Formula & System & Functional & Remark & Cu 2p3/2 binding energy (referenced to the Fermi level, calibrated to one measured line) [eV] & XPS chemical shift of Cu 2p3/2 from the substrate component [eV] & Cu 2p3/2 CLS in the initial-state approximation, relative to the substrate peak [eV] & Final-state contribution to the Cu 2p3/2 core-level shift relative to the substrate peak [eV] \\
\hline
pristine Cu(100) & surface Cu atom (bonded to 8 Cu, and to C of the adsorbate; 0.1 Å above the adsorbate-free surface's top heavy atom; one of 2 alike) beside reacted InMe3 (split into CH3In (on Cu) and 2 × CH3 (on Cu)), coverage 0.99 per nm² & r2SCAN ΔSCF on r2SCAN+rVV10 geometries & its lab check passed, but had no case like this; other products may be lower & 932.61 & -0.20 & -0.32 & 0.12 \\